First-principles data

[rev-vdW-DF2] out-of-plane pair of neighboring C_Se substitutions in unsupported monolayer 2H-WSe2 (remark: not checked against measurements): binding energy of the complex (neutral pair from neutral constituents, isolated defects minus complex) = 0.09 eV
[DFT-HSE06] Cl on Se's site beside a vacancy of Se across the layer in free-standing monolayer 2H-MoSe2 (remark: not checked against measurements): binding energy of the complex (neutral pair from neutral constituents, isolated defects minus complex) = 0.75 eV
[rev-vdW-DF2] Te on S's site beside a vacancy of S across the layer in free-standing monolayer 2H-WS2 (remark: not checked against measurements): binding energy of the complex (neutral pair from neutral constituents, isolated defects minus complex) = -0.10 eV